Simulation summary

[TASK] C_O+H near the a-SiO2/a-InGaZnO4 interface (model 2), 1.7 Å deep in a-SiO2, measured from interface 1 (remark: one site in one model; the passivant doesn't stay bonded at the defect; includes a wider rearrangement of the stack; an unsure charge correction; the same calculation in HSE06 missed its lab check): transition level above valence band of amorphous InGaZnO4 (+4/+3) = 0.22 eV
[DFT-HSE06] an O vacancy with added N near the interface of amorphous Al2O3 on amorphous InGaZnO4, 5.1 Å into the amorphous Al2O3 from interface 1 (remark: one site in one model; this method missed its lab check): transition level above valence band of amorphous InGaZnO4 (+1/0) = 1.61 eV, transition level above valence band of amorphous InGaZnO4 (0/-1) = 2.15 eV